Computed values

[DFT-r2SCAN] Cu4S3 (space group P21212), (012) surface: surface energy = 0.52 J/m²